DFT (PBEsol) gives t-Hf0.5Zr0.5O2:Mg (P42/nmc) with 6.25% Mg on the cation sublattice and 3.12% charge-compensating V_O on the O sublattice (clamped to the polar phase's (111) plane at +2% biaxial strain, in its own lowest orientation, one quasi-random Hf15Zr15Mg2O62 cell) (remark: the same calculation in r2SCAN+rVV10 missed its lab check; the tetragonal cell is distorted, and is tetragonal only on average) an energy relative to the polar orthorhombic Pca2_1 film of -12.1 meV per formula unit.
DFT (r2SCAN) predicts that polar orthorhombic (Pca21) ZrO2 with Y on 12.5% of the cation sites and compensating vacancies on 3.12% of the O sites (clamped to the polar phase's (001) plane at -2% biaxial strain, in its own lowest orientation, one quasi-random Zr28Y4O62 cell) (remark: not checked against measurements; a more distorted form of the stress-free polar phase is lower) has an energy relative to the polar orthorhombic Pca2_1 film of -23.8 meV per formula unit.
r2SCAN+rVV10 gives polar orthorhombic (Pca21) HfO2 with Sc on 12.5% of the cation sites and compensating vacancies on 3.12% of the O sites (clamped to the polar phase's (111) plane at +2% biaxial strain, in its own lowest orientation, one quasi-random Hf28Sc4O62 cell) (remark: not checked against measurements) an energy relative to the polar orthorhombic Pca2_1 film of 0.0 meV per formula unit.
DFT (PBEsol) gives polar orthorhombic (Pca21) ZrO2 with Ga on 6.25% of the cation sites and compensating vacancies on 1.56% of the O sites (clamped to the polar phase's (001) plane at +2% biaxial strain, in its own lowest orientation, one quasi-random Zr30Ga2O63 cell) (remark: not checked against measurements) an energy relative to the polar orthorhombic Pca2_1 film of -10.1 meV per formula unit.
DFT (PBEsol) gives t-HfO2:La (P42/nmc) with 6.25% La on the cation sublattice and 1.56% charge-compensating V_O on the O sublattice (clamped to the polar phase's (111) plane at -1% biaxial strain, in its own lowest orientation, one quasi-random Hf30La2O63 cell) (remark: the same calculation in r2SCAN+rVV10 missed its lab check; the tetragonal cell is distorted, and is tetragonal only on average) an energy relative to the polar orthorhombic Pca2_1 film of 22.9 meV per formula unit.
DFT (r2SCAN) gives polar orthorhombic (Pca21) HfO2 with In on 6.25% of the cation sites and compensating vacancies on 1.56% of the O sites (clamped to the polar phase's (001) plane at +2% biaxial strain, in its own lowest orientation, one quasi-random Hf30In2O63 cell) (remark: not checked against measurements) an energy relative to the polar orthorhombic Pca2_1 film of -14.8 meV per formula unit.
HSE06 on r2SCAN+rVV10 geometries gives HfO2 + 6.25 at.% Y + 6.25 at.% Nb (cation basis), orthorhombic Pbca, antipolar (clamped to the polar phase's (001) plane at +2% biaxial strain, in its own lowest orientation, one quasi-random Hf28Y2Nb2O64 cell) (remark: not checked against measurements) an energy relative to the polar orthorhombic Pca2_1 film of -9.7 meV per formula unit.
DFT (r2SCAN) gives the non-polar Pbcn phase of HfO2 with 12.5% of the cations replaced by Ce (clamped to the polar phase's (001) plane at -2% biaxial strain, in its own lowest orientation, one quasi-random Hf28Ce4O64 cell) (remark: not checked against measurements) an energy relative to the polar orthorhombic Pca2_1 film of -9.0 meV per formula unit.
DFT (PBEsol) gives t-ZrO2 (space group P42/nmc) with uncompensated vacancies on 3.12% of the O sublattice (clamped to the polar phase's (111) plane at +2% biaxial strain, in its own lowest orientation, Zr32O62 cell) (remark: the same calculation in r2SCAN+rVV10 missed its lab check; the tetragonal cell has distorted in this method) an energy relative to the polar orthorhombic Pca2_1 film of 13.8 meV per formula unit.
r2SCAN+rVV10 gives t-HfO2:Sr (P42/nmc) with 6.25% Sr on the cation sublattice and 3.12% charge-compensating V_O on the O sublattice (clamped to the polar phase's (111) plane at -2% biaxial strain, in its own lowest orientation, one quasi-random Hf30Sr2O62 cell) (remark: this method missed its lab check; the tetragonal cell is distorted, and is tetragonal only on average) an energy relative to the polar orthorhombic Pca2_1 film of -34.7 meV per formula unit.
DFT (PBEsol) predicts that t-HfO2:Al (P42/nmc) with 12.5% Al on the cation sublattice and 3.12% charge-compensating V_O on the O sublattice (clamped to the polar phase's (001) plane at -2% biaxial strain, in its own lowest orientation, one quasi-random Hf28Al4O62 cell) (remark: the same calculation in r2SCAN+rVV10 missed its lab check; a more distorted form of the stress-free polar phase is lower; the tetragonal cell is distorted, and is tetragonal only on average) has an energy relative to the polar orthorhombic Pca2_1 film of -53.9 meV per formula unit.
r2SCAN+rVV10 gives non-polar orthorhombic (Pbcn) Hf0.5Zr0.5O2 with Y on 6.25% of the cation sites and Ta on 6.25% of the cation sites (clamped to the polar phase's (001) plane at 0% biaxial strain, in its own lowest orientation, one quasi-random Hf14Zr14Y2Ta2O64 cell) (remark: not checked against measurements) an energy relative to the polar orthorhombic Pca2_1 film of 93.9 meV per formula unit.